First-principles data

* SnSiO4 (No. 82), under biaxial strain of -0.5% in the (110) plane: DFT (PBEsol) electron band mass 0.60 m0
* GeSiO4 (Cc): DFT-LDA electron band mass 1.20 m0